formula, space group, functional, long-wavelength refractive index, ε_inf, index of refraction at 589 nm, birefringence Δn at long wavelengths, 589 nm birefringence, photon energy hν at the 1 per micron onset of direct absorption [eV]
CuMgScS3 (copper magnesium scandium sulfide), "P21/m, monoclinic", r2SCAN shifted to the HSE06 gap, 2.63, 6.93, 2.87, 0.119, 0.224, 2.51